TiSSe, sheet, two layers, turned 180°, S over Ti / rev-vdW-DF2 / DOS near EF (about ±0.2 eV): 0.231 states/eV per atom / binding energy per unit area between the two layers: 0.359 J/m2
Zn2STe in P3m1 / Stillinger-Weber (force field) / atomic volume: 24.3 A^3/atom